Computed values

Crystal; Space group; System; Method; Remark; Result
NaHf5Ti2Si7Te7; C2/m; -; DFT-r2SCAN; -; V/N 24.1 Å^3/atom
Li2LaAlO4; P3121; -; DFT-HSE06; -; V/N 11.3 Å^3/atom
AlV3O9; C2/c; -; DFT-r2SCAN; -; "volumetric mass density 2.84 g cm⁻³; formation energy with respect to competing phases 5 meV per atom; atomization energy per atom 5.97 eV atom⁻¹"
WSi2P4; R3m; elements: metals; DFT-r2SCAN; -; lowest antisite pair formation energy 5.88 eV
Ni₃B₄ (121); Immm, no. 71; no spin; DFT-PBEsol; -; surface energy 1.34 J m⁻²
Ta₅Al₂C₄N₄; P3̄m1, no. 164; -; DFT-r2SCAN; -; magnetic moment per atom 0.00 μ_B/atom
Cd2InGaGe2N6; P1; -; DFT-r2SCAN; -; magnetic moment per atom 0.00 μ_B/atom
AgInZrF₈; P1̄, no. 2; -; QSGW with the vertex; -; "fundamental gap from vertex-corrected quasiparticle self-consistent GW 8.01 eV; minimum vertical gap Eg,dir at the vertex-corrected QSGW level 8.03 eV"
Ti₂AgN (0001); P3̄m1, no. 164; -; DFT-r2SCAN; -; surface energy 0.95 J m⁻²
MgGaAlSnO₆; Pna2₁, no. 33; -; DFT-r2SCAN; -; "volumetric mass density 5.23 g cm⁻³; formation energy with respect to competing phases 61 meV per atom; atomization energy per atom 5.33 eV atom⁻¹"
BiGeSe2I; C2/m; -; r2SCAN+D4; -; V/N 29.2 Å^3/atom
LaBO3; Pnma; neutral O vacancy; DFT-r2SCAN; -; net magnetic moment of the vacancy supercell relative to the pristine supercell 0.00 Bohr magnetons
Zr₆Co₅Bi₆; P4̄m2, no. 115; -; DFT-r2SCAN; -; magnetic moment per atom 0.00 μ_B/atom
hingganite YBeSiO₄(OH); -; -; DFT-r2SCAN; -; B0 124 GPa
Zr₂ZnSi₂; Pmmn, no. 59; -; DFT-r2SCAN; -; V/N 17.5 Å^3/atom
ordered GeSe₀.₈S₀.₂; Cm, no. 8; -; DFT-r2SCAN; -; ΔHf -0.17 eV atom⁻¹
NdCo₉Si₄; I4/mcm, no. 140; -; DFT-r2SCAN; -; ΔHf -0.39 eV atom⁻¹
LiCrVO₄; Imma, no. 74; -; r2SCAN+U; -; ΔHf -2.44 eV atom⁻¹
EuGe15SiTe31; P1; -; DFT-HSE06; -; computed energy band gap 0.69 eV
Ba4Ir2O9; P-3m1; -; DFT-r2SCAN; with most of the surface rearranged; "equilibrium crystal shape (ECS) elongation 1; Wulff shape flatness 1.78; percentage of total facet area from the dominant form in the equilibrium morphology 98 %; weighted surface energy of the Wulff shape 0.51 J m⁻²; energy of formation of a 5 nm nanocrystal -1.996 eV atom⁻¹; degree of sphericity of the equilibrium crystal habit 0.76"
HfWSi (102); Pnma, no. 62; -; DFT-r2SCAN; -; surface energy 2.82 J m⁻²
AgZn₈Sb₁₆F₆₃; Cm, no. 8; -; rev-vdW-DF2; -; volumetric mass density 4.76 g cm⁻³
Zr₈B₅AsN₄; P3̄m1, no. 164; -; DFT-r2SCAN; -; magnetic moment per atom 0.00 μ_B/atom
GdSb12As11Te36; Cm; -; r2SCAN+rVV10; the magnetic order is undecided; "max. atomic moment 7.06 Bohr magnetons; magnetization 0.04 T; energy gain of the FM state over the most stable alternative spin configuration 0.0 meV per magnetic atom"
ZnInO(BO3); Pnma; -; r2SCAN+rVV10; -; "volumetric mass density 5.68 g cm⁻³; formation energy with respect to competing phases 46 meV per atom; atomization energy per atom 5.25 eV atom⁻¹"
CrAlSb2; Imm2; -; HSE06+D3; -; V/N 21.0 Å^3/atom
CdBe3Se4; P21; -; HSEsol; -; ΔHf -0.87 eV atom⁻¹
CsPd3; R-3; -; DFT-r2SCAN; -; B0 32 GPa
Pt₃IrS₄; Cmmm, no. 65; -; DFT-r2SCAN; -; "shear modulus μ 36 GPa; tensile modulus 98 GPa"
PbTeO₄; C2/c, no. 15; -; r2SCAN+rVV10; -; ΔHf -1.27 eV atom⁻¹
Ca5Ag2Bi; I4/mcm; -; DFT-r2SCAN; -; computed energy band gap 0.00 eV
Cs₂Sr₃Ti₄O₁₁F₂; Fmm2, no. 42; -; r2SCAN+rVV10; -; magnetic moment per atom 0.00 μ_B/atom